DFT results

- SiH_ads → H_ads + Si_ads on the (111) surface of rhodium: r²SCAN+rVV10//rev-vdW-DF2 (remark: the same calculation in rev-vdW-DF2 missed its lab check; the saddle is mainly another motion than the bond's breaking; the slab's lower magnetic state isn't used) Ea from the adsorbed reactant 0.59 eV
- dissociation of adsorbed SiHF3 into adsorbed SiF3 and H on Ni/Si-terminated NiSi(010) (b < a < c setting): RPBE//rev-vdW-DF2 (remark: the reactant is unbound in this method, so this means little) Ea from the adsorbed reactant 0.01 eV